Simulation summary

LAK predicts that Ni<sub>2</sub>HfSb (P6<sub>3</sub>/mmc) (r2SCAN structure) has a mean Fermi velocity v<sub>F</sub> of 3.50 ×10⁵ m/s.

transition-state theory on rev-vdW-DF2//r2SCAN+rVV10 predicts that the reaction BuSH → SBu* + H* (by S-H scission, opening one of the surface's Si-O bonds; BuSH = butanethiol) on NH<sub>2</sub>-functionalized α-cristobalite SiO<sub>2</sub>(101) (4.9 groups nm⁻²) (1.63 nm² cell, gas at 10 Pa) (remark: this method missed its lab check on sticking probabilities; the product can fall back, so it assumes a further step that takes 1 s; the slab has a lower form; the surface is metastable, as it has a lower form; with estimated vibrations) has a common logarithm of the net per-site reaction rate in s⁻¹ at 150 °C, competition from other reactions ignored of -31.1, a common logarithm of the net per-site reaction rate in s⁻¹ at 250 °C, competition from other reactions ignored of -28.1, a common logarithm of the net per-site reaction rate in s⁻¹ at 350 °C, competition from other reactions ignored of -26.0 and a common logarithm of the net per-site reaction rate in s⁻¹ at 450 °C, competition from other reactions ignored of -24.6.

ωB97M-V//r2SCAN+rVV10 predicts that the reaction Al* + F* + HI(g) → AlI* + HF(g) at a top Al atom (originally bonded to 5 F) on amorphous-phase AlF<sub>3</sub> (1.39 nm² cell) (remark: not checked against measurements; one site of one small amorphous model) has a reaction energy of the ligand's uptake of 0.46 eV.

HSE06 on r2SCAN geometries predicts that an O atom (bonded to 2 In and 1 Ga; 3.72 Å from the defect) at an O vacancy holding one H (charge +1; as H on metal; the missing O was bonded to 1 In, 1 Ga and 2 Zn; nearest metals Ga at 1.9 Å, In at 2.3 Å, Zn at 2.6 Å, Zn at 3.1 Å and In at 3.6 Å) in amorphous InGaZnO4 (remark: such values missed their lab check; a learned potential made the glass; includes a lasting rearrangement of the glass) has a ¹⁷O QCC (C_Q) of 5.71 MHz.

r2SCAN with semicore states predicts that an O atom (bonded to 2 In and 2 Ga at 1.89 to 2.37 Å) in amorphous InGaZnO_x (In/Ga/Zn molar ratio 3/2/1) (defect-free, quenched sample 1) (remark: such values missed their lab check; a learned potential made the glass) has a ¹⁷O QCC (C_Q) of 3.11 MHz.

r2SCAN+rVV10 predicts that NH2 adsorbed on Si(100)-(2×1), with one Cl on each dimer atom (coverage 0.85 per nm², intact) (remark: at best metastable, as a reacted form is lower in r2SCAN+rVV10; a bond of the surface opens) has a vacuum level shift ΔE<sub>vac</sub> due to adsorption of -0.20 eV and a modulus of the adsorbate's Hirshfeld-projected spin magnetic moment of 0.00 μB.

rev-vdW-DF2 gives F–H bond scission in adsorbed HF on Ru(0001) with a F precoverage of 9.8 × 10^14 cm⁻² (1.02 nm² cell) (remark: not checked against measurements; an adsorbed state may be short-lived) a reaction energy relative to isolated adsorbed species, without coadsorbate interactions of 0.47 eV.

transition-state theory on ωB97M-V//PBE0-D3(BJ) gives the gas-phase reaction LaEt3 → LaHEt2 + C2H4 (remark: not checked against measurements; the saddle lies below the separated products) a log10 of the first-order rate coefficient at the high-pressure limit, in s⁻¹, at 200 °C of 4.2, a log10 of the first-order rate coefficient at the high-pressure limit, in s⁻¹, at 300 °C of 5.9 and a log10 of the first-order rate coefficient at the high-pressure limit, in s⁻¹, at 400 °C of 7.0.